Calculations on HfZr2TiN4 (hafnium zirconium titanium nitride) in P4/mmm with PET-MAD-S 1.6 (machine-learned potential) yield an elastic constant C44 of 100.0 GPa and a Poisson's ratio (Hill average) of 0.247.
With PET-OMAD-S (machine-learned potential), we obtain for As6 Bi1 Mg12 P1 in R-3m an elastic constant C44 of 30.27 GPa and a highest zone-centre vibration of the computed cell of 345.4 cm⁻¹.
With DFT-PBEsol, we obtain for intermetallic PtCdPb in F-43m an elastic constant C44 of 21.14 GPa, a Poisson's ratio (Hill average) of 0.385, a longitudinal speed of sound in a polycrystal of 3.067 km/s, a transverse speed of sound in a polycrystal of 1.326 km/s and an elastic Debye temperature of 156.9 K.
With PET-MAD-S 1.6 (machine-learned potential), we obtain for C2 Hf2 N3 Ti3 in R3m an elastic constant C44 of 190.9 GPa.
Calculations on Al4AsP3O16 in I-4 with MACE-MPA-0+D3(BJ) (machine-learned potential) yield an elastic constant C44 of 16.46 GPa, a highest zone-centre vibration of the computed cell of 1150 cm⁻¹, an energy of mixing from AlAsO4 and AlPO4 in the I-4 structure of 0.662 meV/atom, a Poisson's ratio (Hill average) of 0.109, a longitudinal speed of sound in a polycrystal of 4.439 km/s and a transverse speed of sound in a polycrystal of 2.941 km/s.
Calculations on Cu1 S3 Sc3 Te2 in P-62m with MACE-MPA-0 (machine-learned potential) yield an elastic constant C44 of 2.96 GPa, a highest zone-centre vibration of the computed cell of 358.9 cm⁻¹ and a Poisson's ratio (Hill average) of 0.446.
With PET-MAD-S 1.6+D3(BJ) (machine-learned potential), we obtain for InGaSe2 in P-3m1 an elastic constant C44 of 9.40 GPa and a Poisson's ratio (Hill average) of 0.261.
With MACE-MPA-0 (machine-learned potential), we obtain for MgZn4CdO6 (magnesium zinc cadmium oxide) in P3m1 an elastic constant C44 of 27.35 GPa, a highest zone-centre vibration of the computed cell of 543.7 cm⁻¹ and an energy of mixing from MgZn5O6 and MgCd5O6 in the P3m1 structure of 15.97 meV/atom.
Calculations on CaMgGe2Si2 in R3m with PET-OMat-S (machine-learned potential) yield an elastic constant C44 of 27.09 GPa.
With SevenNet-l3i5 (machine-learned potential), we obtain for intermetallic PtCo3Al4 in P4/mmm an elastic constant C44 of 82.39 GPa and a highest zone-centre vibration of the computed cell of 371.5 cm⁻¹.
With SevenNet-l3i5 (machine-learned potential), we obtain for Ba1 Bi1 Cd2 Sb1 in P3m1 an elastic constant C44 of 6.29 GPa.
Calculations on BePdF6 in R-3 with SevenNet-0 (machine-learned potential) yield an elastic constant C44 of 34.45 GPa, a Poisson's ratio (Hill average) of 0.256, a longitudinal speed of sound in a polycrystal of 4.592 km/s, a transverse speed of sound in a polycrystal of 2.630 km/s and an elastic Debye temperature of 390.6 K.
With PET-OMat-S (machine-learned potential), we obtain for Ni2SSe in P-6m2 an elastic constant C44 of 7.70 GPa.
With PET-OMat-S (machine-learned potential), we obtain for Ge1 Si1 Sn2 in R3m an elastic constant C44 of 23.67 GPa.
Calculations on intermetallic TiW3Fe8 in P3m1 with PET-OMat-S (machine-learned potential) yield an elastic constant C44 of 81.96 GPa and a highest zone-centre vibration of the computed cell of 374.1 cm⁻¹.
Calculations on Ag2Cu2Al in R3m with PET-MAD-S 1.6 (machine-learned potential) yield an elastic constant C44 of 30.78 GPa and a Poisson's ratio (Hill average) of 0.346.